Simulation summary

crystal, symmetry, case, method, result
trigonal IrSn4, "P3121, #152", -, DFT (PBEsol), B0 92 GPa
trigonal GaAl5P6, "P31m, #157", -0.5% uniaxial strain parallel to [11-20], DFT (PBEsol), length of lattice vector a 6.681 angstrom; cell parameter along the c axis 6.343 angstrom; density 2.654 g/cm^3; average distance from each atom to its closest neighbor 2.359 angstrom; shortest center-to-vertex distance in the Ga coordination polyhedron 2.355 angstrom; maximum first-shell bond length around gallium 2.365 angstrom
triclinic C16H14IN3Te2, "P1, #1", -, r²SCAN+D3(BJ), density 2.345 g/cm^3; average distance from each atom to its closest neighbor 1.239 angstrom; length of lattice vector a 4.254 angstrom; unit-cell parameter b 7.930 angstrom; cell parameter along the c axis 13.60 angstrom; mean bond length between the Te site and its 2 nearest neighbours 2.121 angstrom
ZrNbMnFe, F-43m, -, DFT (PBEsol), electronic DOS in a window of about ±0.2 eV centered on the Fermi energy 0.508 states/eV per atom; mean Fermi speed 2.648 10⁵ m/s; isotropic shear modulus μ (Hill approximation) 76.05 GPa; VRH Young's modulus 203.0 GPa; single-crystal elastic constant C11 381.0 GPa; single-crystal elastic constant C12 116.7 GPa